DFT results

At the r2SCAN meta-GGA level, InSn5Ge6Si4 (P1) (close pair) shows a minimum In–In separation of 2.812 Å. At the rVV10 level, As14In2Te19 (P1) (far pair) shows a minimum In–In separation of 5.110 Å. At the r2SCAN meta-GGA level, Mn4InCo7Si4 (Amm2) (middle pair) shows a minimum In–In separation of 3.988 Å. At the r2SCAN meta-GGA level, Ag9Cu9Al16In2 (Cm) (middle pair) shows a minimum In–In separation of 4.237 Å. According to r2SCAN meta-GGA, Mg5InY8Ga2 (P4/mmm) (middle pair) has a minimum In–In separation of 5.279 Å.